## SnTaO4 (Pnna)
r²SCAN+rVV10 results
E_f: -2.6 eV per atom